Simulation summary

Q: What does transition-state theory with Eckart tunneling on ωB97M-V//ωB97X-D3(BJ) give for the gas-phase protolysis MoO2I2 + HN(CH3)2 → MoO2(N(CH3)2)I + HI (remark: this method missed its lab check on rates)?
A: The common logarithm of the limiting high-pressure reaction probability per collision at 100 °C is -9.8, the common logarithm of the limiting high-pressure reaction probability per collision at 200 °C is -8.8, the common logarithm of the limiting high-pressure reaction probability per collision at 300 °C is -8.2 and the common logarithm of the limiting high-pressure reaction probability per collision at 400 °C is -7.7.

Task: estimate the RPBE on r²SCAN geometries result for Ir impurity in ruthenium monosilicide [No. 221] (rich limits from the elemental reference phases or the onset of spontaneous vacancy formation, neglecting secondary compound phases) (remark: not checked against measurements).
Answer: Q_int (equilibrium, Ru-rich, from the most stable site) 7.72 eV and Q_int (equilibrium, Si-rich, from the most stable site) 8.19 eV

Task: estimate the r²SCAN+rVV10 result for zinc blende ZnO with Al on 12.5% of the cation sites and compensating vacancies on 6.25% of the cation sites (stress-free, one quasi-random Zn39Al6O48 cell) (remark: not checked against measurements).
Answer: energy above the wurtzite phase 23.6 meV per formula unit

Q: What does DD-PBE0 on HSE06 geometries give for the complex formed by carbon incorporated on the oxygen sublattice and yttrium incorporated on the zirconium sublattice in HZO [No. 7] (polar orthorhombic polymorph, (001) planes occupied alternately by hafnium and zirconium, net charge 0, electron spin 1/2, at the oxygen position averaging 2.11 Å from 2 Hf and 1 Zr, symmetry close to C1) (remark: this charge is never the stable one)?
A: The total carbon spin population is 0.64 electrons, the total hafnium spin population is 0.06 electrons, the total oxygen spin population is 0.23 electrons, the total yttrium spin population is 0.05 electrons and the total zirconium spin population is 0.02 electrons.

Q: What does DFT (r2SCAN) give for a single interstitial Ag atom in a-Si3N4 (net charge +1, mean of per-cell minimum-energy sites) (remark: a learned potential made the glass; the guest binds to a flaw of the glass in some cells)?
A: The Bader partial charge of silver is 0.54 e and the total magnetisation is 0.0 Bohr magnetons.

Q: What does ωB97M-V/C-PCM//B3LYP-D4 give for the splitting in aqueous solution, by the F⁻ anion with the NH4⁺ cation, of the Si–N bond in the Si(NHSiH3)2(OH)-NHSiH3 cluster used to model silicon nitride (3 additional explicit water molecules, 1 M preassociated etchant, associative pathway) (remark: this method missed its lab check; ωB97M-V's Si-N barriers are far below those from measured etch rates)?
A: The activation free energy at 25 °C (largest rise from the reactants or any earlier minimum) is 49.7 kJ/mol and the decadic logarithm of the Eyring–Polanyi rate per bond in s⁻¹ at 25 °C with the pre-formed etchant complex at 1 mol dm⁻³ is 4.1.

Q: What does r²SCAN on r²SCAN+rVV10 geometries give for a C atom (in C11H24N3Zr; bonded to 3 H and N; one of 6 alike) of reacted ZrCp(NMe2)3 (turned into C11H24N3Zr (with H from the slab, on O)) on (0001) surface of β-Si3N4 with OH and NH coverages of 6.0 and 6.0 nm⁻² (surface coverage 0.67 nm⁻²) (remark: the surface is metastable, as it has a lower form; other products may be lower)?
A: The Bader effective charge of carbon in the ground state is 0.38 e, the Bader atomic charge q(C) in the core-hole final state, hole charge counted is -0.75 e, the screening electrons gained by the adsorbate with the core hole (Bader count, which overstates charge transfer) is 0.08 and the range of initial-state C 1s core-level shifts among like atoms (max − min) is 0.82 eV.

Q: What does transition-state theory on r²SCAN+rVV10 give for the reaction P=O + HCl → P(Cl)-OH of one molecule with one P=O bond in Si32P4O74 supercell representing PSG with Si/P = 8 (bond length 1.45 Å, P=O site chosen for a low transition state and low product, attacked atom P (4 O), double-bond atom O (1 P)) (remark: not checked against measurements; the glass is a bond-switching model; may be several orders of magnitude too high; rough, as the saddle's unstable mode wasn't resolved; a higher saddle may lie on the way; no tunnelling or back reaction)?
A: The log₁₀ k (k in s⁻¹, from the reactant complex, 25 °C) is 11.1 and the log10 of the reaction rate per bond in s⁻¹ at 25 °C, in equilibrium with the gas at 1 bar is -11.7.

Task: estimate the r²SCAN+rVV10 result for the reaction Si-O + HF → Si-F + H-O of one molecule with one Si-O bond in non-crystalline Y2Si2O7 (one typical bond, r = 1.64 Å, θ(Si–O–Si) = 134°, nearest neighbors of attacked Si: 4 O, of leaving O: 2 Si) (remark: barely checked against measurements; a learned potential made the glass; other bonds change too; probably about 0.2 eV too low, to judge by coupled cluster on molecules; the search is unsure in glasses with a metal; leaves out any barrier to the bond's final parting).
Answer: energy of the activated complex relative to the free gas and the bare glass 1.01 eV

Q: What does r²SCAN+rVV10 give for the band of the Hf-N stretch of N bonded to two C and Hf (mixed with the rock of CH3 bonded to N; symmetric N-C stretch of CH3 bonded to N; one mode per cell) at the reacting site before the step O-H* + (O)2Hf(C5H5)(NMe2)* → (O)3Hf(C5H5)* + HNMe2 (earlier: HfCp(NMe2)3 binds at O-H and loses NMe2 as HNMe2, then the grafted group loses NMe2 as HNMe2 to another O-H) on amorphous SiO2 with a surface OH density of 4.1 nm⁻² (cell area 1.5 nm²) (remark: one small patch, and a learned potential made the glass)?
A: The average length of the bonds undergoing the stretching vibration is 2.005 angstrom, the longitudinal Cartesian force constant between the bonded atoms is 18.7 eV/Å² and the contrib. of named motion to band is 47 %.

Task: estimate the TASK on r²SCAN+rVV10 geometries result for 2H-MoTe2 (space group P63/mmc) with I replacing 1% of the Te atoms (2.6×10²⁰ cm⁻³) (bulk layered material, ordered neutral dopants, lattice constants fixed at pristine r2SCAN+rVV10 values, SOC neglected) (remark: not checked against measurements).
Answer: cell volume times rms matrix element of the dopant potential between conduction states separated by 0.71 Å⁻¹ and lying 0.00 eV from the band edge 36 eV Å³

Task: estimate the DFT (r2SCAN) result for a single interstitial P atom in a-TaB2 (initial guess: largest voids, structure relaxed, mean across sites) (remark: this method missed its lab check; a learned potential made the glass; single hops understate the barrier to diffusion).
Answer: min Em (single hop) 1.67 eV and E_sol at the TS of the minimum-barrier hop (vs. bulk P) 2.94 eV